[r2SCAN on HSE06 geometries] cubic indium(III) oxide, complex of a N substitutional on O and a Sn substitutional on In (N_O–Sn_In), charge +1, spin 1/2, on the In site with 6 O at a mean 2.18 Å, about C1 symmetry, nucleus: In with 5 O at 2.13 to 2.33 Å and 1 N at 2.22 Å, 2.22 Å from the atom with the most spin (remark: the sign means little, as η is near 1): CQ(¹¹⁵In) = -74.5 MHz